First-principles data

According to DFT-HSE06, the •Si≡O3 defect near the interface of SiO2 on Si-strained Si0.5Ge0.5(001) (3.6 Å into the amorphous SiO2 from interface 2, total charge 0, reaction: Si-H + HCl → Si-Cl + H2) (remark: one path at one site in one model; the products have a lower arrangement; not checked against measurements) has an energy of the reaction end point, taking the isolated charge-neutral passivated site plus HCl(g) as zero of -0.28 eV.